* V4InAlC2(11-20) (space group P-6m2, no. 187), 7.3 Å thin film: DFT-HSE06 density of electronic states g(E) within roughly 0.2 eV on either side of the Fermi level 0.359 states/eV per atom
* TiCoGe2 (space group P4/nmm), (100) surface, 5.5 Å film: optPBE-vdW density of electronic states g(E) within roughly 0.2 eV on either side of the Fermi level 0.812 states/eV per atom
* U4ReOsAl6 (space group P-3m1), (10-10) surface, 9.0 Å film: rVV10 density of electronic states g(E) within roughly 0.2 eV on either side of the Fermi level 1.483 states/eV per atom, spin polarisation near the Fermi level 15.49 %, largest single-site spin moment (m_max) 1.058 μ_B
* AgP2F12 (space group P-1, no. 2), isolated sheet, 1-layer: rVV10 (remark: doubtful: the average over energy may be far from the value at the Fermi level itself, and can even change the other way) density of electronic states g(E) within roughly 0.2 eV on either side of the Fermi level 0.368 states/eV per atom
* Ti2PtNi2 (space group P4/mbm), (100) surface, 6.7 Å film: DFT-HSE06 density of electronic states g(E) within roughly 0.2 eV on either side of the Fermi level 0.354 states/eV per atom
* TlNi3O6 (space group C2/m, no. 12): DFT-r2SCAN density of electronic states g(E) within roughly 0.2 eV on either side of the Fermi level 0.742 states/eV per atom
* CuAl5, (110) film, about 9 Å thick ({111} on the underlying cubic axes), with In for the outermost Al: DFT-PBEsol (remark: doubtful) density of electronic states g(E) within roughly 0.2 eV on either side of the Fermi level 0.358 states/eV per atom
* Sc5ZrAu4(110) (space group P4/mmm, no. 123), 9.3 Å thin film: mBEEF density of electronic states g(E) within roughly 0.2 eV on either side of the Fermi level 0.889 states/eV per atom
* WInO4 (space group Cmmm, no. 65): BEEF-vdW density of electronic states g(E) within roughly 0.2 eV on either side of the Fermi level 0.204 states/eV per atom
* Cu7Zn2(10-10) (space group P-62m, no. 189), 12.0 Å thin film: DFT-HSE06 density of electronic states g(E) within roughly 0.2 eV on either side of the Fermi level 0.236 states/eV per atom
* HfN, (11-20) thin film, thickness ≈ 8 Å: BEEF-vdW density of electronic states g(E) within roughly 0.2 eV on either side of the Fermi level 0.329 states/eV per atom
* RhCu5, (010) thin film, about 7 Å thick, with silver in place of the outermost copper: DFT-HSE06 density of electronic states g(E) within roughly 0.2 eV on either side of the Fermi level 0.304 states/eV per atom
* EuPd3(111) (space group Pm-3m, no. 221), 7.1 Å thin film: HSEsol (remark: doubtful) density of electronic states g(E) within roughly 0.2 eV on either side of the Fermi level 0.397 states/eV per atom
* YRh2GaSi (space group P4/nmm), (100) surface, 6.1 Å film: DFT-HSE06 density of electronic states g(E) within roughly 0.2 eV on either side of the Fermi level 0.295 states/eV per atom
* NiAgCu2(11-20) (space group R-3m, no. 166), 5.2 Å thin film: DFT (LDA) density of electronic states g(E) within roughly 0.2 eV on either side of the Fermi level 0.761 states/eV per atom, spin polarisation near the Fermi level -36.57 %, largest single-site spin moment (m_max) 0.374 μ_B
* RhPtGe2(010) (space group Pmn2_1, no. 31), 5.5 Å thin film: DFT-r2SCAN density of electronic states g(E) within roughly 0.2 eV on either side of the Fermi level 0.597 states/eV per atom
* WMoCrC3(11-20) (space group P3m1, no. 156), 5.7 Å thin film: DFT-r2SCAN density of electronic states g(E) within roughly 0.2 eV on either side of the Fermi level 0.549 states/eV per atom
* FePd3(11-20) (space group R-3m, no. 166), 4.1 Å thin film: DFT-r2SCAN density of electronic states g(E) within roughly 0.2 eV on either side of the Fermi level 0.736 states/eV per atom, spin polarisation near the Fermi level -47.64 %, largest single-site spin moment (m_max) 3.381 μ_B
* TiRu2Ge (space group Fm-3m), (110) surface, 6.4 Å film: DFT-HSE06 (remark: doubtful) density of electronic states g(E) within roughly 0.2 eV on either side of the Fermi level 0.450 states/eV per atom
* TiRu, (110) thin film, about 9 Å thick, with iron in place of the outermost titanium: r2SCAN+rVV10 density of electronic states g(E) within roughly 0.2 eV on either side of the Fermi level 0.586 states/eV per atom, spin polarisation near the Fermi level -21.18 %, largest single-site spin moment (m_max) 3.301 μ_B
* In5N2P2Sb (space group I-4m2, no. 119): DFT-HSE06 (remark: doubtful) density of electronic states g(E) within roughly 0.2 eV on either side of the Fermi level 0.172 states/eV per atom
* SbSe2 (space group R-3m, no. 166), isolated sheet, number of layers: 2: r2SCAN+D3(BJ) density of electronic states g(E) within roughly 0.2 eV on either side of the Fermi level 0.643 states/eV per atom
* MoP2(100) (space group Cmc2_1, no. 36), 9.4 Å thin film: DFT (LDA) density of electronic states g(E) within roughly 0.2 eV on either side of the Fermi level 0.657 states/eV per atom
* Ba4Zn2In(10-11) (space group R-3m, no. 166), 14.6 Å thin film: DFT-r2SCAN density of electronic states g(E) within roughly 0.2 eV on either side of the Fermi level 0.913 states/eV per atom